Computed values

crystal, symmetry, case, theory, remark, result
hexagonal-diamond Ge, P63/mmc, "neutral F interstitial, 48-atom cell, from the pure elements", r2SCAN, doubtful: it includes the strain energy of another functional's geometry, defect formation energy -2.23 eV
InAl3(100) slab, I4/mmm, 4.2 Å thin film, PET-OMat-S (machine-learned potential), -, surface energy σ 0.57 J/m^2
SnGeHf2O6, -, "zirconium dopant on a hafnium site in a sheet, 1 in every 6 substituted", LDA, doubtful, electron affinity χ 3.19 eV
sphalerite-type CdSe, -, -, bond-order (force field), -, max. Γ phonon freq. (computed cell) 227.3 cm-1
ZrSSe, P3m1, "sheet, 1 layer", r2SCAN+D3(BJ), -, average nearest-neighbour interatomic distance 2.608 angstrom; z_max − z_min of the atomic positions 3.004 angstrom; a-axis lattice constant 3.735 angstrom
RuRhAl2, P4/mmm, "Mn substituting for Ru, 12.5% Mn", PBEsol, -, mean density of states in a window of roughly ±0.4 eV centred on EF 0.337 states/eV per atom; DOS spin polarization near EF -8.00 %; total magnetic moment per cell 3.364 μ_B; maximum local spin moment 2.826 μ_B
MgFeF4, -, "(100) film, about 10 Å thick ({110} on the underlying tetragonal axes), with Br for the outermost F", revPBE, -, total magnetic moment per atom 0.65 Bohr magnetons per atom
Ba4Rb3CsI12, Pm, -, LDA, doubtful: it includes the strain energy of another functional's geometry, enthalpy of formation -2.01 eV/atom
kieserite-type MgH2SeO5, -, "tellurium dopant on a selenium site, 1 in every 4 substituted", PBE, doubtful, energy of substitution -0.15 eV
Al2NiCo(001) slab, P21, 4.6 Å thin film, vdW-DF2, doubtful: it includes the strain energy of another functional's geometry, surface energy σ 1.49 J/m^2
Zn2MgTe3, Cm, "neutral tellurium vacancy (site 1 of 6), 36-atom simulation cell, with respect to the elemental phases", r2SCAN+D3(BJ), doubtful: it includes the strain energy of another functional's geometry, defect formation energy 3.68 eV
TaNbS4, Cm, -, PBE+D3(BJ), -, mean density of states in a window of roughly ±0.2 eV centred on EF 0.751 states/eV per atom
ZrSi2N4, P21/m, -, PET-OMAD-S (machine-learned potential), -, enthalpy of formation -1.24 eV/atom
Sn2CuNi3(11-20) slab, P-6m2, 6.5 Å thin film, SevenNet-0 (machine-learned potential), -, surface energy σ 0.63 J/m^2
theta-Al2O3(100) slab, C2/m, 11.5 Å thin film, PBEsol, -, average nearest-neighbour interatomic distance 1.798 angstrom; slab thickness d between the centres of the outermost atoms 9.658 angstrom; shortest interatomic distance 1.762 angstrom
ZrSi2-type HfSi2, -, "neutral hafnium vacancy, Hf-rich case, periodic cell with 30 atoms", PBEsol, -, defect formation energy 3.17 eV